When the reaction Ni(CH2CHCH2)(Cp)* → Ni(Cp)* + CH2CHCH2* on Si-terminated NiSi2(111) precovered with 5.2 CH3 per nm² (periodic surface cell of 1.15 square nanometres) is calculated with rev-vdW-DF2 (remark: DFT didn't follow the whole path), the transition-state Ni–C bond length for the bond being broken is 2.14 angstrom, the magnitude of the imaginary vibrational wavenumber at the saddle point, slab kept rigid is 43 cm-1, the Bader charge on the adsorbate in the transition state (net) is -0.85 e and the ZPE difference between transition state and initial state is -0.08 eV.